Computed values

Na2Sr3Br8 (space group C2/m) / r²SCAN + spin-orbit coupling / valence spin splitting 0.00 meV / valence spin splitting coefficient α 0.00 eV Å / conduction spin splitting 0.00 meV / conduction spin splitting coefficient α 0.00 eV Å
RbBeCrS3 (space group Cmcm, #63) / r2SCAN / calculated band gap 1.64 eV
LaPtIn2 (space group Cmcm, #63) / r2SCAN / mean Bader charge (La) 1.58 e / mean Bader charge (Pt) -1.54 e / mean Bader charge (In) -0.02 e
Ca5Au4Zn (space group P4/mmm, #123) / r2SCAN / resistivity times mean free path along worst axis 11.2 ×10⁻¹⁶ Ω m²